First-principles data

crystal; symmetry; functional; result
NbSe2IBr; P-1; rVV10; "shear modulus (Hill average) 13.29 GPa; Young's modulus (Hill average) 34.18 GPa; Poisson's ratio (Hill average) 0.285"
Ta4ZrVN6; P-6; MACE-MPA-0 (machine-learned potential); "shear modulus (Hill average) 78.92 GPa; Young's modulus (Hill average) 213.0 GPa; elastic constant C11 337.9 GPa; elastic constant C12 229.5 GPa; elastic constant C13 143.3 GPa; elastic constant C33 414.3 GPa"
CuCsTe; P63/mmc; PET-OMat-S+D3(BJ) (machine-learned potential); "shear modulus (Hill average) 19.06 GPa; Young's modulus (Hill average) 47.12 GPa; elastic constant C11 68.89 GPa; elastic constant C12 23.35 GPa; elastic constant C13 11.59 GPa; elastic constant C33 45.96 GPa"
ZnSnMg4O6; C2/m; SevenNet-0+D3(BJ) (machine-learned potential); "shear modulus (Hill average) 46.61 GPa; Young's modulus (Hill average) 127.3 GPa; Poisson's ratio (Hill average) 0.365; longitudinal speed of sound in a polycrystal 6.685 km/s; transverse speed of sound in a polycrystal 3.079 km/s; elastic Debye temperature 469.8 K"
Be4CsP3; P4/mmm; PET-OMat-S (machine-learned potential); "shear modulus (Hill average) 38.18 GPa; Young's modulus (Hill average) 91.83 GPa; elastic constant C11 141.7 GPa; elastic constant C12 9.43 GPa; elastic constant C13 23.27 GPa; elastic constant C33 78.99 GPa"
B7N4P3; I-4m2; PBEsol; "shear modulus (Hill average) 227.8 GPa; Young's modulus (Hill average) 526.2 GPa; elastic constant C11 563.8 GPa; elastic constant C12 58.82 GPa; elastic constant C13 132.8 GPa"
Zn2Ti3Hf; P-3m1; MACE-MPA-0 (machine-learned potential); "shear modulus (Hill average) 60.00 GPa; Young's modulus (Hill average) 153.0 GPa; elastic constant C11 206.4 GPa; elastic constant C12 86.04 GPa; elastic constant C13 62.91 GPa; elastic constant C33 189.3 GPa"
VHf3C4; I4/mmm; PET-OMat-S (machine-learned potential); "shear modulus (Hill average) 177.5 GPa; Young's modulus (Hill average) 428.2 GPa; elastic constant C11 509.1 GPa; elastic constant C12 108.2 GPa; elastic constant C13 109.5 GPa; elastic constant C33 513.6 GPa"
SnPb2MgTe3S; Pm; PET-OMat-S (machine-learned potential); "shear modulus (Hill average) 15.52 GPa; Young's modulus (Hill average) 38.72 GPa; highest zone-centre vibration of the computed cell 257.7 cm⁻¹; Poisson's ratio (Hill average) 0.247; longitudinal speed of sound in a polycrystal 2.696 km/s; transverse speed of sound in a polycrystal 1.562 km/s"
Sn3NO4F3; R3; PBEsol; "shear modulus (Hill average) 4.30 GPa; Young's modulus (Hill average) 11.60 GPa; elastic constant C11 21.61 GPa; elastic constant C12 12.02 GPa; elastic constant C13 3.31 GPa"
LaPdCuZn; R3m; PET-OMat-S (machine-learned potential); "shear modulus (Hill average) 26.86 GPa; Young's modulus (Hill average) 71.51 GPa; elastic constant C11 120.7 GPa; elastic constant C12 56.74 GPa; elastic constant C13 46.26 GPa; elastic constant C33 100.6 GPa"
Mg4SbAs7; P1; PET-OMat-S (machine-learned potential); "shear modulus (Hill average) 17.74 GPa; Young's modulus (Hill average) 46.42 GPa; highest zone-centre vibration of the computed cell 295.3 cm⁻¹; energy of mixing from MgSb2 and MgAs2 in the Pna21 structure 8.357 meV/atom; Poisson's ratio (Hill average) 0.308; longitudinal speed of sound in a polycrystal 4.219 km/s"